First-principles data

[LDA on r2SCAN+rVV10 geometries] unsupported (110) slab of rutile TiO2 (space group P42/mnm) containing 6 cation layers, 2×1 cell, bare, 1 La on Ti sites and 1 F on O sites per 38 Å² cell, dopants in the middle layers (remark: not checked against measurements): solution energy (taking up hexagonal La2O3 and HF and giving off rutile TiO2 and H2O) = 1.156 eV per La, absolute change in vacuum-level offset upon doping = 1.50 eV